Calculated properties

With rev-vdW-DF2, we obtain for the surface reaction CH3N(CH)CH2_ads → CH3N(CH)CH_ads + H_ads on single-crystal Pt(111) a C-H distance in the transition state (breaking bond) of 1.47 Å, a magnitude of the transition state's imaginary frequency (rigid slab) of 973 cm-1, a net Bader charge on the adsorbate in the transition state of 0.14 e and a zero-point correction to the forward barrier of -0.19 eV.